| Crystal | System | Functional | Remark | E_LUMO of the reacted slab vs. vacuum (any gas-phase product removed) [eV] |
|---|---|---|---|---|
| α-cristobalite SiO2(101) with a single-silanol surface concentration of 4.9 × 10¹⁴ cm⁻² | reaction O-BCl(OH)* + H2O → O-B(OH)2* + HCl (co-reactant's ligand exchange; following O-H* + BCl3 → O-BCl2* + HCl and then O-BCl2* + H2O → O-BCl(OH)* + HCl; the grafted B is bonded to one O of the surface), 1.63 nm² cell | HSE06-D3(BJ)//r2SCAN+rVV10 | - | -1.27 |
| GaP(110), otherwise clean | reaction CH3* + H* → CH4(g) (recombinative desorption) at two bonded surface atoms (Ga-CH3 and P-H), 1.25 nm² cell | HSE06-D3(BJ)//r2SCAN+rVV10 | its k-points omit Γ, so the gap may be too wide | -3.69 |
| β-Si3N4(0001) with 6.0 OH and 6.0 NH per nm² | reaction O-H* + AlMe3 → O-AlMe2* + CH4 (first ligand exchange), 1.50 nm² cell | HSE06-D3(BJ)//r2SCAN+rVV10 | one edge is a state of the slab's back | -1.79 |
| Cl-covered Si(111) | reaction SiH4(g) + Cl* → SiH3* + HCl(g) (exchange with a surface group; the two bonds swap partners) at a surface Si atom, 1.15 nm² cell | r2SCAN+rVV10 | its k-points omit Γ, so the gap may be too wide | -4.64 |
| hydroxylated α-Al2O3(0001) with 15.3 bridging OH per nm² | reaction O-ZnEt* + H2O → O-Zn(OH)* + C2H6 (co-reactant's ligand exchange; following O-H* + ZnEt2 → O-ZnEt* + C2H6; the grafted Zn is bonded to one O and two OH of the surface), 1.37 nm² cell | HSE06-D3(BJ)//r2SCAN+rVV10 | the reference surface relaxed to a lower form | -1.10 |